{"compound": "interstitial In near the interface of amorphous SiO2 on amorphous InGaZnO4 (model 2)", "system": "z = 3.7 Å into a-SiO2 (z = 0 at interface 2), nearest bonded atoms 4 O at q = +3 and 1 O at q = +1", "method": "DFT (r2SCAN)", "remark": "one site in one model; one charge is only metastable; includes a wider rearrangement of the stack; not converged with the cell's size; an unsure charge correction; the same calculation in HSE06 missed its lab check", "(+3/+2) charge transition level above the VBM of amorphous InGaZnO4 [eV]": 2.26, "(+3/+1) charge transition level above the VBM of amorphous InGaZnO4 [eV]": 1.70}
{"compound": "O-vacancy complex with 2 N in place of 2 neighboring O, near the interface between amorphous Al2O3 and the amorphous InGaZnO4 beneath it", "system": "0.6 Å from interface 1 on the amorphous Al2O3 side", "method": "hybrid DFT (HSE06)", "remark": "one site in one model; one charge is only metastable; involves a charge at which two N have bonded as N2 or its anion; the defect moves or rebonds away from this site; includes a wider rearrangement of the stack; an unsure charge correction; this method missed its lab check", "(+6/+5) charge transition level above the VBM of amorphous InGaZnO4 [eV]": 4.60}